## gas-phase dissociation Si2Me6⁺ → SiMe2(SiMe3) + CH3⁺
ωB97M-V//ωB97X-D3(BJ) results
remark: not checked against measurements
reaction energy for dissociation at 0 K: 5.76 eV